Simulation summary

Calculations on hydrogen abstraction from H2O* by acac*, yielding OH* and Hacac*, on Mo(321) (Hacac: acetylacetone (enol), acac: acetylacetonate) with optB88-vdW//rev-vdW-DF2 (remark: not checked against measurements) yield a reaction energy for separately adsorbed reactants and products of -0.53 eV.
With RPBE//r2SCAN+rVV10, we obtain for the etch step (*Si)2SiCl2 + F(g) → (*Si)SiCl2F + *Si• (F• breaking the Si-Si back bond; once the site has reacted with 1 Cl2) on Si(111) with one Cl bonded to every outermost Si atom (surface unit cell of 1.15 nm²) (remark: not checked against measurements; an adsorbed atom starts beneath the surface; includes the strain of a crowded layer; other bonds change too) a reaction energy from the separated reactants to the product of -4.54 eV.
Calculations on removal of the CH3C(CH2)(CH3)N ligand from adsorbed W(CH3C(CH2)(CH3)N) on W(110) to form W* + CH3C(CH2)(CH3)N* with r2SCAN+rVV10//rev-vdW-DF2 (remark: this method puts whole depositions too far uphill) yield a reaction energy for separately adsorbed reactants and products of -0.36 eV.
With optB88-vdW//r2SCAN+rVV10, we obtain for the reaction Ru(EtCp)2 → C14H17Ru* + H* (by C-H scission; Ru(EtCp)2 = bis(ethylcyclopentadienyl)ruthenium) at a full inhibitor layer of diethyl sulfide (bound by Et2S → C2H5S* + C2H5*; 2.5 per nm²) on bare Ru(0001) (1.57 nm² cell) (remark: not checked against measurements; the inhibitors move aside, over an unknown barrier) an energy change of reaction from isolated reactants to adsorbed products of 0.19 eV.
With RPBE//rev-vdW-DF2, we obtain for cyclo[CCH(O)CH2CH2CCHCH2CH]* → CCHCH2CHCCH2CH2CHO* on Ir(111) (remark: not checked against measurements) a reaction energy for separately adsorbed reactants and products of -0.07 eV.
Calculations on the reaction Cl* + H* → HCl(g) (recombinative desorption) at the two atoms of one dimer (Si-Cl and Si-H) on H-terminated Si(001)-(2×1) apart from the reaction site, with one subsurface P atom directly below the reaction site (surface cell area 2.36 nm²) with RPBE//r2SCAN+rVV10 (remark: not checked against measurements) yield an overall reaction energy, products separated of 1.58 eV, a reaction energy, final state = products on the surface before desorption of 1.60 eV and a desorption energy of the gaseous product of -0.02 eV.
With RPBE//rev-vdW-DF2, we obtain for the dissociation of adsorbed CH3CH2OH into adsorbed CH3CHOH and H on Cu(111) (remark: not checked against measurements) a reaction energy for separately adsorbed reactants and products of 1.14 eV.
Calculations on the reaction N-H* + PH2(tBu) → N-PH(tBu)* + H2 (PH2(tBu) = (tert-butyl)phosphine) on a-Si2N2O with NH2, OH and NH surface densities of 1.7, 3.4 and 3.4 nm⁻² (1.18 nm² surface unit cell) with r2SCAN+rVV10 (remark: not checked against measurements; its edge-sharing tetrahedra may be unusually reactive; one patch of a glass that a learned potential made; the gaseous product is hardly bound there; the slab has a lower form) yield an energy change of reaction from isolated reactants to adsorbed products of 0.03 eV.
With r2SCAN on r2SCAN+rVV10 geometries, we obtain for the reaction Si-O + H2O → Si-OH + H-O of one molecule with one Si-O bond in SiO2 in the amorphous state (search over bonds of this kind, lowest result) (remark: the same calculation in r2SCAN+rVV10 missed its lab check on reaction energies; a learned potential made the glass) a reaction energy ΔE referenced to the isolated molecule and the bare glass, negative if favorable of -0.69 eV.
With optB88-vdW//rev-vdW-DF2, we obtain for the transfer of one chlorine atom from SiCl2* to the surface, leaving SiCl*, on Ni/Si-terminated NiSi(111) with Si preadsorbed at an areal density of 13.0 nm⁻² (1.16 nm² surface supercell) (remark: not checked against measurements) a reaction energy for separately adsorbed reactants and products of -0.20 eV.
Calculations on the reaction nPrCOOH → C4H7O2* + H* (by O-H scission, with the H going to the surface's N; nPrCOOH = butanoic acid) on bare (100) face of TiN (1.16 nm² surface unit cell) with r2SCAN+rVV10 (remark: not checked against measurements) yield an energy change of reaction from isolated reactants to adsorbed products of -1.93 eV.
With optB88-vdW//rev-vdW-DF2, we obtain for the reaction H2* → 2 H* on Al/Ni-terminated NiAl(110) precovered with 7.5 Al(CH3) per nm² (0.94 nm² surface supercell) (remark: not checked against measurements) a reaction energy for separately adsorbed reactants and products of 0.02 eV.